DFT results

Ti2Co2Al [Immm] / r2SCAN+rVV10 / formation energy from the elements -0.37 eV/atom
delafossite CuScO2 [R-3m, No. 166] / DFT (PBEsol) (remark: without LO-TO splitting) / highest optical phonon frequency at Γ 693 cm⁻¹
scandium aluminate perovskite [Pnma, No. 62] / SevenNet-0+D3(BJ) (machine-learned potential) / formation energy from the elements -3.41 eV/atom
NbWMo2 intermetallic [Imm2, No. 44] / r2SCAN+SOC / D(E) averaged from about 0.2 eV below to about 0.2 eV above E_F 0.440 states/eV per atom / avg. Fermi velocity v_F 7.427 10⁵ m/s
cadmium(II) sulfide (CdS) [P42/mnm, No. 136], ε_[110] = -1.2%, uniaxial / WC / calculated E_g 1.10 eV [lab value: unstrained CdS (greenockite, P63mc): band gap 2.4 eV]
Cu2SnBr6 (copper tin bromide) [R-3, No. 148] / DFT-LDA / shear modulus (VRH average) 10.15 GPa / Young's modulus E in the Hill approximation 26.46 GPa / stiffness matrix element C11 52.70 GPa / stiffness matrix element C12 22.75 GPa / stiffness matrix element C13 9.53 GPa
Ir2InSn intermetallic [P4/mmm, No. 123] / DFT-LDA / D(E) averaged from about 0.2 eV below to about 0.2 eV above E_F 0.269 states/eV per atom
ReSnS3Se [P3m1, No. 156] / r2SCAN+D3(BJ) / lowest Γ-point phonon frequency excluding acoustic modes (imaginary reported as negative) 21.16 cm⁻¹
Nb2MoAl9 intermetallic [Fmmm, No. 69] / r2SCAN meta-GGA / mean interatomic distance between molybdenum and its 12 nearest neighbouring atoms 2.797 Å
ordered W1.5Mo0.5Ru [P4/mmm, No. 123] / HSE06 hybrid DFT / D(E) averaged from about 0.2 eV below to about 0.2 eV above E_F 0.799 states/eV per atom
ordered GaP0.25As0.25Sb0.5 [Pmm2, No. 25], ε_[010] = +1.5%, uniaxial / vdW-DF3-opt2 / lowest Γ-point phonon frequency excluding acoustic modes (imaginary reported as negative) 56.02 cm⁻¹
In5P2As2Sb [R3m] / r2SCAN meta-GGA / formation energy from the elements -0.32 eV/atom